Q: What does HISS give for an O-vacancy center near the interface of a nitrided SiO2 gate dielectric on polar-oriented 4H-SiC (depth 3.9 Å in a-SiO2 from interface 1, Si-face 4H-SiC(0001)/nitrided SiO2, site bound to 2 Si) (remark: one site in one model; shallow levels aren't counted)?
A: The trap charge state in equilibrium with EF at Ev of 4H-SiC is 2 e and the stable charge q for a Fermi energy at the 4H-SiC conduction-band edge is 0.00 e.